Relaxed structures from a DFT study of randomly placed Co vacancies in Co2Si (Pnma); 12.0 per 100 lattice sites, or 18% of the Co sites, begun with parallel moments

They can include metastable forms, forms that only their symmetry keeps from distorting, and reference structures, such as a clean host or a free molecule. Many lattices were held, and may come from another functional. Learned potentials proposed many of the starting structures, and made any amorphous part.

A periodic cell (105 Co and 64 Si atoms, net moment 14.2 μB), relaxed in PBEsol with the lattice free:
169
Lattice="-9.5298 -3.7184 -6.584 -9.5449 3.669 6.6308 0.0451 11.0618 -6.597" pbc="T T T"
Si -8.094 6.44 -10.847
Co -10.349 6.439 -10.393
Co -8.646 4.662 -9.519
Co -8.612 8.232 -9.531
Si -10.907 4.594 -9.279
Co -13.205 8.15 -9.341
Si -5.985 8.278 -9.304
Si -10.878 8.365 -9.273
Co -7.236 6.429 -8.54
Co -4.841 6.519 -8.218
Co -9.545 -0.808 -8.056
Co -9.704 6.508 -8.081
Co -9.687 10.104 -8.081
Co -4.762 10.069 -8.1
Co -9.609 2.76 -7.962
Co -14.34 6.408 -7.938
Si -8.533 4.687 -7.292
Si -8.502 8.304 -7.273
Si -8.168 0.981 -7.196
Co -6.156 4.598 -7.055
Co -11.11 4.691 -7.093
Si -13.475 8.317 -7.068
Co -11.279 8.315 -7.106
Si -3.557 8.299 -7.143
Si -13.349 4.395 -6.991
Co -6.234 8.218 -7.021
Si -5.813 2.455 -6.27
Co -7.965 6.469 -6.152
Si -15.545 9.8 -6.217
Co -8.284 -0.929 -6.079
Si -10.705 -0.741 -6.125
Si -10.904 2.675 -6.061
Co -7.976 2.923 -6.1
Co -3.444 6.237 -6.082
Co -7.931 10.127 -6.107
Si -10.758 10.25 -6.062
Co -12.815 6.422 -6.017
Si -1.15 10.124 -6.045
Si -15.394 6.395 -5.915
Si -5.7 10.049 -5.898
Co -13.311 10.232 -5.911
Si -10.581 6.528 -5.842
Si -5.749 6.384 -5.724
Co -9.446 1.088 -5.274
Co -9.368 -2.889 -5.176
Co -9.509 4.675 -5.12
Co -9.449 8.336 -5.13
Co -4.568 11.872 -5.086
Co -14.22 0.972 -5.009
Co -4.662 8.177 -4.991
Co -11.729 -2.771 -4.895
Co -7.025 0.927 -4.907
Co -14.238 4.658 -4.946
Co -2.25 8.239 -4.906
Co -16.597 8.254 -4.94
Co -11.8 0.905 -4.771
Co -16.584 4.54 -4.79
Co -11.887 4.5 -4.832
Co -14.241 8.121 -4.85
Co -7.07 4.736 -4.728
Co -11.863 8.365 -4.716
Co -2.254 4.586 -4.626
Co -6.92 11.967 -4.592
Si -3.266 10.127 -4.205
Si -12.931 2.692 -4.01
Si -8.435 6.46 -3.963
Co -15.256 10.114 -3.954
Si -7.97 -0.959 -3.922
Co -10.246 -0.892 -3.898
Si -8.141 2.739 -3.936
Co -5.594 2.838 -3.949
Si -17.637 6.419 -3.888
Si -8.105 10.185 -3.879
Co -5.635 -0.902 -3.828
Si -3.48 6.431 -3.809
Si -13.066 6.544 -3.76
Si -12.697 -0.947 -3.697
Si -3.36 2.556 -3.748
Co -10.453 2.731 -3.727
Co -15.176 2.75 -3.666
Co -0.824 6.393 -3.689
Si -13 10.144 -3.673
Co -10.413 10.121 -3.743
Co -5.502 10.07 -3.647
Co -8.784 0.868 -2.929
Si -10.853 4.876 -2.93
Co -8.695 4.545 -2.808
Co -18.119 4.575 -2.771
Si -15.548 8.174 -2.805
Co -8.541 8.316 -2.835
Si -11.161 11.968 -2.76
Si -5.937 0.963 -2.709
Co -13.216 4.515 -2.688
Co -3.776 4.514 -2.685
Si -6.028 4.687 -2.728
Si -10.822 8.151 -2.693
Co -3.723 8.41 -2.715
Si -15.727 0.837 -2.594
Co -13.383 0.943 -2.595
Si -15.588 4.697 -2.633
Si -6.06 8.19 -2.57
Co -8.833 11.965 -2.638
Si -11.053 0.835 -2.419
Si -1.328 4.605 -2.376
Si -5.988 11.949 -2.397
Co -7.21 2.722 -1.867
Co -7.276 6.408 -1.878
Co -7.22 -0.95 -1.837
Co -16.769 6.461 -1.785
Co -2.422 2.711 -1.654
Co -12.022 6.426 -1.748
Co -14.379 6.455 -1.679
Co -11.956 10.128 -1.699
Co -7.171 10.103 -1.723
Co -2.477 -0.929 -1.644
Co -16.68 2.71 -1.608
Co -2.498 6.409 -1.622
Co -4.884 6.452 -1.552
Co -7.157 13.741 -1.638
Co -9.659 2.611 -1.477
Co -4.822 2.672 -1.496
Co -9.639 6.492 -1.496
Co -14.263 2.855 -1.352
Co -9.591 9.952 -1.398
Si -13.323 8.292 -1.011
Si -8.49 0.848 -0.697
Co -10.876 4.508 -0.672
Si -3.567 0.818 -0.593
Co -1.088 0.932 -0.599
Si -8.467 4.513 -0.625
Si -8.264 8.213 -0.598
Co -10.668 11.958 -0.6
Si -17.734 0.676 -0.469
Co -15.202 0.754 -0.469
Si -8.268 12.145 -0.471
Co -6.218 0.858 -0.442
Si -13.093 4.508 -0.397
Co -6.195 4.636 -0.445
Si -3.58 4.777 -0.412
Co -11.168 8.216 -0.385
Si -12.992 1.244 -0.302
Co -7.997 2.665 0.505
Si -15.468 2.818 0.544
Co -8.025 6.337 0.518
Co -8.114 10.114 0.507
Si -10.706 2.602 0.556
Co -3.445 2.779 0.606
Si -10.627 6.346 0.647
Co -13.081 6.611 0.596
Si -5.768 6.619 0.575
Si -5.766 2.738 0.728
Si -10.633 10.087 0.685
Co -9.396 0.859 1.479
Co -9.433 4.497 1.476
Co -9.434 8.204 1.466
Co -9.44 11.966 1.474
Co -16.512 0.914 1.628
Co -11.853 0.926 1.637
Co -14.176 4.532 1.562
Co -11.821 4.587 1.707
Co -7.036 4.511 1.924
Si -12.933 2.743 2.78
Co -10.482 2.717 2.822
Si -8.19 2.7 2.77
Si -8.106 6.359 2.779
Co -10.385 6.422 2.919
Co -5.433 2.699 2.982
Si -11.126 4.547 3.882
Co -8.808 4.541 3.94

A periodic cell (105 Co and 64 Si atoms, net moment 9.3 μB), relaxed in PBEsol with the lattice free:
169
Lattice="4.7217 -11.0609 0.0248 9.5385 7.4155 0.026 0.0462 -0.0111 13.2818" pbc="T T T"
Co 1.536 -0.78 0.366
Co 6.331 -8.27 0.523
Co 11.047 -4.582 0.466
Co 11.154 -0.879 0.462
Co 11.09 2.786 0.472
Si 8.446 2.844 0.6
Si 8.631 6.595 0.641
Si 8.419 -4.604 0.688
Si 8.364 -0.889 0.686
Si 3.769 -0.939 0.824
Si 3.844 2.723 0.787
Si 3.82 -8.253 0.883
Si 3.776 -4.633 0.877
Co 4.947 -10.07 1.528
Co 9.647 -6.433 1.533
Co 9.68 -2.703 1.507
Co 9.649 0.94 1.504
Co 9.728 4.668 1.558
Co 4.926 -6.463 1.652
Co 4.835 -2.859 1.703
Co 7.166 0.944 1.687
Co 7.254 -2.788 1.81
Co 7.304 4.738 1.835
Co 12.068 -2.651 1.903
Co 2.631 0.905 1.863
Co 12.053 1.002 1.981
Si 6.136 2.798 2.534
Si 6.108 -4.613 2.626
Si 1.556 -1.025 2.602
Si 6.189 -0.862 2.584
Si 10.91 -4.466 2.731
Si 10.686 2.667 2.695
Si 6.142 -8.336 2.759
Si 10.822 -0.718 2.751
Co 8.446 2.803 2.802
Co 8.607 -4.612 2.928
Co 8.572 -0.884 2.93
Co 8.75 6.594 2.904
Co 4.018 -0.99 3.04
Co 3.962 2.864 2.997
Si 3.465 -3.11 3.639
Co 5.697 -10.232 3.832
Co 5.933 -6.481 3.838
Co 10.417 -6.343 3.826
Co 5.578 0.98 3.815
Si 3.692 -6.614 3.86
Co 5.787 -2.709 3.908
Co 10.479 -2.587 3.913
Co 10.705 4.589 3.855
Si 3.357 0.945 3.967
Si 8.237 4.705 3.981
Si 8.162 -2.732 4.054
Si 12.943 -2.569 4.067
Si 8.226 0.964 4.113
Si 8.23 -6.414 4.227
Co 2.265 -5.016 4.61
Co 6.968 2.831 4.825
Co 6.965 -4.613 4.895
Co 11.778 -4.436 4.938
Co 2.368 -0.892 4.898
Co 6.975 -0.746 4.923
Co 4.713 -8.341 5.034
Co 4.584 -4.661 5.02
Co 11.814 -0.758 4.968
Co 9.417 2.726 5.001
Co 7.124 -8.374 5.066
Co 9.458 6.525 5.17
Co 9.35 -4.419 5.306
Co 9.361 -0.963 5.407
Co 2.923 -2.937 5.877
Si 10.535 0.873 5.869
Si 5.574 -6.423 6.049
Si 6.17 1.03 6.037
Si 10.222 4.595 6.029
Si 10.265 -6.463 6.052
Si 5.226 -2.75 6.092
Co 3.959 0.731 6.066
Si 1.327 0.904 6.086
Co 7.456 -2.702 6.182
Si 10.792 -2.571 6.238
Co 7.892 4.648 6.196
Co 7.84 -6.352 6.422
Si 13.094 -1.179 6.945
Co 10.992 2.747 6.995
Si 3.674 -4.643 7.144
Si 8.552 2.618 7.107
Co 6.003 -4.584 7.242
Si 13.128 -4.397 7.158
Si 3.584 -1.153 7.204
Co 1.341 -1.036 7.177
Co 5.857 -0.919 7.176
Si 3.684 2.702 7.188
Co 6.352 2.896 7.201
Co 5.925 -8.209 7.27
Co 10.828 -4.612 7.284
Si 8.179 -0.859 7.308
Si 8.41 -4.387 7.363
Co 9.623 0.798 7.974
Co 9.558 4.551 8.145
Co 5.082 1.076 8.208
Co 4.91 -10.172 8.259
Co 9.532 -6.506 8.278
Co 12.022 -2.666 8.254
Co 2.626 0.859 8.268
Co 2.502 -2.83 8.416
Co 7.182 -2.709 8.516
Co 7.236 4.613 8.541
Co 7.141 -6.521 8.677
Si 11.005 -0.826 9.067
Co 3.882 -8.135 9.162
Si 10.919 2.708 9.211
Co 4.039 -4.661 9.337
Co 4.118 -0.946 9.415
Si 1.376 -0.769 9.42
Si 6.368 -0.785 9.39
Co 8.599 2.724 9.435
Co 8.604 6.472 9.392
Si 6.113 -8.515 9.514
Si 6.237 -4.635 9.53
Co 8.6 -4.577 9.539
Co 8.742 -0.877 9.496
Co 3.829 2.694 9.519
Si 6.083 2.893 9.511
Si 10.821 -4.817 9.558
Co 10.398 -2.73 10.275
Co 10.245 0.928 10.35
Co 10.453 4.653 10.39
Si 3.235 -6.431 10.481
Si 13.064 -2.621 10.459
Si 7.956 0.915 10.51
Co 5.464 -6.529 10.565
Si 3.459 -2.813 10.57
Co 5.711 -2.703 10.574
Si 8.127 -2.718 10.626
Si 3.294 0.838 10.557
Co 5.585 0.931 10.607
Si 8.173 4.615 10.602
Si 8.351 -6.456 10.684
Co 2.277 -4.632 11.328
Co 11.84 -0.882 11.293
Co 2.386 -0.995 11.409
Co 7.028 -8.279 11.521
Co 11.89 -4.467 11.464
Co 7.055 -0.89 11.622
Co 7.057 2.776 11.567
Co 7.048 -4.627 11.653
Co 9.526 6.628 11.684
Co 9.5 -4.672 11.791
Co 9.48 -0.926 11.807
Co 9.454 2.856 11.775
Co 4.654 -4.539 11.852
Co 4.711 2.723 11.906
Co 4.718 -0.941 12.009
Si 5.726 -9.966 12.425
Si 10.628 -2.728 12.562
Si 10.649 0.952 12.589
Si 10.596 -6.534 12.662
Si 10.587 4.676 12.657
Co 3.435 -6.467 12.826
Si 5.852 -6.305 12.801
Co 8.183 -2.757 12.825
Co 12.94 -2.576 12.797
Co 3.282 0.91 12.836
Co 8.223 0.946 12.757
Co 8.13 4.747 12.801
Co 8.107 -6.5 12.898
Co 3.292 -2.816 12.933
Si 5.892 -2.783 12.911
Si 5.889 0.885 12.98

A periodic cell (105 Co and 64 Si atoms, net moment 5.8 μB), relaxed in PBEsol with the lattice free:
169
Lattice="-9.4839 -7.369 0.0106 -9.4648 7.3442 0.0358 0.0341 -0.0238 -13.3625" pbc="T T T"
Co -12.726 -4.706 -12.953
Co -3.139 -0.935 -12.979
Co -7.94 -4.63 -12.896
Co -17.399 -1.006 -12.949
Co -12.761 -0.968 -12.928
Co -12.639 2.781 -12.893
Si -10.468 -4.533 -12.82
Si -10.476 -1.09 -12.772
Co -7.955 -0.982 -12.831
Co -8 2.816 -12.827
Si -15.149 -0.935 -12.689
Si -5.672 -0.945 -12.673
Si -5.699 2.694 -12.666
Si -10.318 6.286 -12.721
Si -15.129 2.739 -12.581
Si -10.374 2.833 -12.644
Co -9.324 -6.528 -11.882
Co -14.068 -2.826 -11.868
Co -9.277 -2.819 -11.863
Co -4.603 0.864 -11.866
Co -4.551 -2.742 -11.793
Co -13.954 0.914 -11.759
Co -11.674 -2.811 -11.654
Co -9.285 0.901 -11.608
Co -2.212 0.867 -11.554
Co -11.597 4.574 -11.49
Co -6.948 -2.745 -11.385
Co -16.381 0.882 -11.441
Co -6.969 4.513 -11.414
Si -12.795 -4.635 -10.697
Si -17.493 -0.961 -10.661
Si -3.283 -0.976 -10.669
Si -12.626 -0.842 -10.682
Si -7.98 -4.642 -10.569
Si -12.652 2.69 -10.615
Co -10.249 -4.68 -10.548
Co -10.226 -1.037 -10.5
Si -7.971 2.491 -10.512
Co -14.946 -0.961 -10.404
Si -7.954 -0.783 -10.447
Co -5.573 2.667 -10.372
Co -10.22 2.855 -10.391
Co -10.255 6.359 -10.405
Co -5.596 -0.901 -10.348
Co -14.954 2.753 -10.298
Co -8.668 -6.485 -9.452
Si -10.97 -2.839 -9.495
Co -8.706 -2.812 -9.459
Co -13.289 -2.726 -9.536
Si -10.681 0.905 -9.489
Co -3.894 0.876 -9.516
Co -8.55 4.55 -9.486
Co -3.865 -2.803 -9.384
Si -1.454 0.848 -9.419
Co -13.317 0.898 -9.396
Si -15.609 0.88 -9.28
Si -6.223 -2.733 -9.231
Si -6.067 4.57 -9.246
Si -6.126 0.846 -9.065
Si -10.823 4.587 -9.06
Co -11.885 -4.658 -8.574
Co -11.848 -0.913 -8.461
Co -16.669 -0.97 -8.431
Co -7.127 2.685 -8.395
Co -7.241 -4.632 -8.285
Co -2.526 -0.968 -8.336
Co -11.916 2.734 -8.329
Co -9.338 -0.831 -8.225
Co -4.702 2.762 -8.096
Co -14.242 -0.995 -8.023
Co -4.911 -0.86 -8.031
Co -9.485 2.786 -8.043
Co -9.551 6.339 -8.027
Co -14.262 2.67 -7.942
Co -10.657 -2.838 -7.318
Si -8.246 0.977 -7.344
Si -8.398 -6.389 -7.174
Si -8.276 -2.846 -7.249
Co -10.735 0.923 -7.227
Co -1.318 0.922 -7.197
Si -8.379 4.54 -7.201
Si -13.025 -2.618 -7.109
Si -3.643 0.742 -7.131
Co -15.612 0.775 -7.057
Si -13.017 0.831 -7.064
Co -5.996 -2.749 -7.05
Si -12.96 4.51 -7.019
Co -6.135 4.568 -6.988
Co -12.488 -4.649 -6.31
Co -7.674 -0.909 -6.274
Si -10.741 2.913 -6.158
Si -10.232 -4.625 -6.101
Si -10.558 -0.95 -6.112
Si -6.014 -4.666 -5.991
Co -17.361 -0.99 -6.018
Si -5.391 2.713 -6.006
Co -7.655 2.77 -5.982
Si -10.683 6.296 -6.019
Si -5.52 -0.854 -5.861
Si -15.119 -1.04 -5.792
Co -9.334 -2.741 -5.249
Co -9.264 0.915 -5.238
Co -9.437 -6.572 -5.13
Co -14.15 0.806 -5.096
Co -4.663 -2.764 -5.01
Co -11.77 -2.699 -5.011
Co -2.37 0.776 -4.969
Co -11.71 0.893 -4.972
Co -11.748 4.593 -4.994
Co -9.334 4.591 -5.043
Co -6.989 -2.792 -4.816
Co -16.526 0.874 -4.787
Si -13.003 -4.583 -4.159
Si -8.176 -4.594 -4.172
Si -12.942 -0.937 -4.185
Si -3.609 -0.931 -4.153
Si -12.863 2.723 -4.187
Si -8.119 -0.853 -4.112
Co -10.451 -4.638 -3.878
Co -10.433 2.708 -3.878
Co -5.852 2.811 -3.871
Co -10.399 -0.92 -3.84
Co -15.118 2.67 -3.765
Si -8.195 2.985 -3.845
Si -8.543 6.298 -3.805
Co -3.992 0.944 -3.053
Co -13.396 -2.769 -2.969
Co -8.556 -6.407 -2.895
Co -3.574 -2.753 -2.853
Co -8.73 -2.737 -2.941
Si -1.451 0.711 -2.857
Co -13.337 0.919 -2.898
Co -8.643 0.975 -2.899
Si -10.667 4.745 -2.894
Si -5.981 -2.642 -2.776
Si -15.643 0.688 -2.715
Si -6.205 0.902 -2.695
Si -10.966 -2.781 -2.63
Si -10.915 0.878 -2.625
Si -6.128 4.671 -2.612
Co -12.03 -4.676 -1.953
Co -7.274 -4.534 -1.937
Co -12.082 -0.964 -1.858
Co -7.316 -0.925 -1.934
Co -12.007 2.688 -1.882
Co -7.318 2.811 -1.799
Co -9.667 6.412 -1.707
Co -9.655 -4.614 -1.563
Co -14.503 -0.955 -1.597
Co -4.944 -0.913 -1.619
Co -9.671 -0.897 -1.495
Co -9.683 2.741 -1.48
Co -14.389 2.78 -1.489
Co -4.944 2.757 -1.546
Si -3.815 0.872 -0.8
Si -8.617 4.614 -0.815
Si -8.597 -6.467 -0.67
Si -13.157 -2.811 -0.718
Si -8.583 -2.762 -0.694
Si -3.947 -2.723 -0.647
Si -13.342 0.932 -0.644
Co -11.156 4.602 -0.639
Si -8.627 0.925 -0.524
Co -1.545 0.918 -0.532
Co -15.791 0.973 -0.454
Co -6.317 -2.757 -0.449
Co -6.356 0.886 -0.427
Co -6.374 4.561 -0.392
Co -11.072 0.903 -0.33
